Simulation summary

Formula	Symmetry	Case	Method	Remark	Result	experimental value
Bi3SbS3Te3	-	atomically thin sheet	DFT (r2SCAN)	doubtful	IP 5.88 eV	-
NbSi2C3	P3m1	neutral Si-on-Nb antisite, 24-atom cell	MS2	-	density of states within about 0.4 eV of the Fermi energy 0.248 states/eV per atom	-
zinc-blende BN	-	(110) surface, 6.4 Å film	DFT (r2SCAN)	-	IP 6.79 eV	-
BC8 Si	-	Al(Si) defect, 1 in 32	DFT (r2SCAN)	-	ΔE_sub 0.58 eV	-
ZrTiSiGe	P21/m, No. 11	(100) surface, 9.7 Å film	PW91	-	density of states within about 0.2 eV of the Fermi energy 0.844 states/eV per atom	-
InGa5As6	Pm, No. 6	Sn(As) defect (site 3 of 6), 8.33% Sn	DFT (PBE)	doubtful	net spin magnetisation per cell 0.149 μB; maximum spin magnetic moment on a single atom 0.021 μB	-
InBNP	P3m1, No. 156	(11-20) surface, 5.1 Å film	HSE03	-	calculated lowest direct bandgap 1.133 eV	-
InAlGa2As3Sb	Cm, No. 8	-	SevenNet-l3i5+D3(BJ) (machine-learned potential)	-	incompressibility 58 GPa	-
MgSnO3	Cm, No. 8	-	DFT (PBEsol)	-	average distance d_avg from Sn to the 4 nearest atoms 2.067 angstrom	-
RuFeCl6	P-31m	neutral H interstitial, 24-atom cell	vdW-DF-cx	-	density of states within about 0.4 eV of the Fermi energy 0.673 states/eV per atom; spin polarisation of the electronic states near the Fermi level -0.57 %; net spin magnetisation per cell 12.85 μB; maximum spin magnetic moment on a single atom 3.608 μB	-
GeSi5N8	I-4, No. 82	O(N) defect (next to 1 Ge and 2 Si), 1 in 16	DFT (PBE)	-	ΔE_sub -0.43 eV	-
Zn2SiGeAs4	I-4, No. 82	Bi(Ge) defect, 1 in 4	DFT (r2SCAN)	doubtful	net spin magnetisation per cell 0.111 μB; maximum spin magnetic moment on a single atom 0.009 μB	-
Mg4CdCuO6	P2/m, No. 10	N(O) defect (site 1 of 4), 16.7% N	DFT (PBE)	doubtful: the moment doesn't fit the electron count, so bands are partly filled on this k-mesh	net spin magnetisation per cell 1.639 μB; maximum spin magnetic moment on a single atom 0.540 μB	-
MnBi	P63/mmc	(11-20) surface, 8.4 Å film	PET-OMat-S (machine-learned potential)	-	E_surf 0.73 J/m²	-
ZrTiO4	I-4m2, No. 119	-	DFT (PBE)	-	formation energy -3.23 eV per atom	ZrTiO4 (Pbcn): formation enthalpy = -2024.1 kJ/mol (298 K)
Ta4W2CN5	Pm	-	DFT (PBEsol)	-	density of states within about 0.4 eV of the Fermi energy 0.263 states/eV per atom	-
AuAlS3	Cc, No. 9	-	DFT (PBEsol)	-	V/N 19.4 A^3/atom	-
Ag2CuSn	Pmn21	(100) surface, 6.9 Å film	SevenNet-0 (machine-learned potential)	-	E_surf 0.61 J/m²	-
Ge3N4	I-43d	-	AM05	-	calculated widest band gap in the vicinity of the Fermi level 1.539 eV; calculated electronic gap between occupied and empty levels 1.539 eV	-
BaAlSi	P-6m2	-	revTPSS	-	density of states within about 0.4 eV of the Fermi energy 0.535 states/eV per atom	-
ZrPtSi2	Pmn21, No. 31	(100) surface, 8.1 Å film	DFT (PBEsol)	-	density of states within about 0.2 eV of the Fermi energy 0.382 states/eV per atom	-
AgAuSSe	R3m	(11-20) surface, 4.0 Å film	DFT-LDA	-	mean NN distance 2.366 angstrom; slab thickness d between the centres of the outermost atoms 3.086 angstrom; shortest interatomic contact 2.316 angstrom	-
LaAu	Cmcm, No. 63	(010) surface, 22.7 Å film	DFT (PBEsol)	-	density of states within about 0.2 eV of the Fermi energy 0.870 states/eV per atom	-
InGaPSb	P3m1, No. 156	(11-20) surface, 8.4 Å film	DFT (PBEsol)	-	mean NN distance 2.453 angstrom; slab thickness d between the centres of the outermost atoms 7.108 angstrom; shortest interatomic contact 2.296 angstrom	-